Simulation summary

We ran r²SCAN on substitutional Sc on the Zr site (ScZr) (6-fold site) in hexagonal zirconium monoxide (P-62m) (16.7% Sc) and found that its mean density of states in a window of roughly ±0.4 eV centred on EF is 0.298 states/eV per atom.

When a neutral Ti vacancy (site 1 of 3) in Ti3Ta2NbRu6 (P4mm) (24-atom cell) is calculated with LDA, the mean density of states in a window of roughly ±0.4 eV centred on EF is 0.642 states/eV per atom.

We ran PBEsol on a neutral missing Ta atom (VTa) in Ta6GaSb (Pm-3) (32-atom cell) and found that its mean density of states in a window of roughly ±0.4 eV centred on EF is 0.894 states/eV per atom.

When BaFeRhP2 (I-4m2) is calculated with r²SCAN, the mean density of states in a window of roughly ±0.4 eV centred on EF is 0.438 states/eV per atom, the polycrystalline shear modulus in the Voigt-Reuss-Hill approximation is 58.21 GPa, the E_Hill is 145.8 GPa, the C11 is 208.9 GPa, the C12 is 71.08 GPa and the C13 is 54.94 GPa.

We ran r²SCAN on Y2Au2Sn (P42/mnm) and found that its mean density of states in a window of roughly ±0.4 eV centred on EF is 0.425 states/eV per atom.

When Zr4GeSi (P4/mcc) is calculated with LDA, the mean density of states in a window of roughly ±0.4 eV centred on EF is 0.595 states/eV per atom.

When substitutional Ga on the Al site (GaAl) in Ti8Al2C3N3 (P-3m1) (12.5% Ga) is calculated with HSE06, the mean density of states in a window of roughly ±0.4 eV centred on EF is 0.249 states/eV per atom.

When Pt6PdAl (P4/mmm) is calculated with HSE06, the mean density of states in a window of roughly ±0.4 eV centred on EF is 0.685 states/eV per atom.

When RhPt4 (I4/m) is calculated with MVS (remark: doubtful: the average over energy may be far from the value at the Fermi level itself, and can even change the other way), the mean density of states in a window of roughly ±0.4 eV centred on EF is 1.520 states/eV per atom.

When a neutral missing Ni atom (VNi) in NiZnGa (Pmmm) (36-atom cell) is calculated with r²SCAN, the mean density of states in a window of roughly ±0.4 eV centred on EF is 0.357 states/eV per atom.

We ran HSEsol on a neutral missing Te atom (VTe) (site 2 of 2) in Zr2Te (C2/m) (36-atom cell) and found that its mean density of states in a window of roughly ±0.4 eV centred on EF is 0.527 states/eV per atom.

When USiO4 (I41/a) is calculated with PBEsol+SOC (remark: doubtful), the mean density of states in a window of roughly ±0.4 eV centred on EF is 0.857 states/eV per atom.

When substitutional Zn on the vanadium site (Zn_{V}) in A15 V3Pd (Pm-3n) (1 in 24) is calculated with PBEsol, the mean density of states in a window of roughly ±0.4 eV centred on EF is 1.211 states/eV per atom.

We ran MS0 on a neutral Sb antisite on the Ag site (Sb_{Ag}) in V3Ag2SbS6 (P-62m) (36-atom cell) and found that its mean density of states in a window of roughly ±0.4 eV centred on EF is 0.390 states/eV per atom.

We ran PBEsol on substitutional Li on the Pd site (LiPd) in TiPd2 (I4/mmm) (1 in 18) and found that its mean density of states in a window of roughly ±0.4 eV centred on EF is 0.637 states/eV per atom.

We ran PBEsol on Hf2InC (hafnium indium carbide) (R3m) and found that its mean density of states in a window of roughly ±0.4 eV centred on EF is 0.307 states/eV per atom.

We ran r2SCAN+D3(BJ)+SOC on Mg3Pt12Au (P4/mmm) and found that its mean density of states in a window of roughly ±0.4 eV centred on EF is 0.777 states/eV per atom.

When a neutral Sc antisite on the Zr site (ScZr) in Sc3ZrO (Pm-3m) (35-atom cell) is calculated with r²SCAN, the mean density of states in a window of roughly ±0.4 eV centred on EF is 1.242 states/eV per atom.

We ran PBEsol on a neutral Pt antisite on the Co site (PtCo) in Mn6CoPt (P4/mmm) (32-atom cell) (remark: doubtful) and found that its mean density of states in a window of roughly ±0.4 eV centred on EF is 0.818 states/eV per atom, its spin polarisation near the Fermi level is -6.67 %, its total spin moment ms of the cell is 8.556 Bohr magnetons and its maximum local spin moment is 2.517 Bohr magnetons.

We ran r²SCAN on substitutional P on the Ru site (PRu) in rutile ruthenium dioxide (25% P) and found that its mean density of states in a window of roughly ±0.4 eV centred on EF is 0.320 states/eV per atom.

When Mg7TiH16 (Fm-3m) is calculated with LAK, the mean density of states in a window of roughly ±0.4 eV centred on EF is 0.032 states/eV per atom and the maximum local spin moment is 1.260 Bohr magnetons.

When substitutional Ni on the Cu site (NiCu) (site 4 of 5) in CoCu7 (P2/m) (1 in 28) is calculated with PBEsol, the mean density of states in a window of roughly ±0.4 eV centred on EF is 0.590 states/eV per atom, the spin polarisation near the Fermi level is -40.08 %, the total spin moment ms of the cell is 5.414 Bohr magnetons and the maximum local spin moment is 1.366 Bohr magnetons.

We ran rVV10 on Hf5S5Se3Te2 (Cm) and found that its mean density of states in a window of roughly ±0.4 eV centred on EF is 0.163 states/eV per atom.

We ran AM05 on substitutional Au on the Pd site (AuPd) (next to 8 Fe and 4 Pd) in Mn3Fe2Pd2Ni3 (P4mm) (25% Au) and found that its mean density of states in a window of roughly ±0.4 eV centred on EF is 0.863 states/eV per atom, its spin polarisation near the Fermi level is -42.05 %, its total spin moment ms of the cell is 38.39 Bohr magnetons and its maximum local spin moment is 3.529 Bohr magnetons.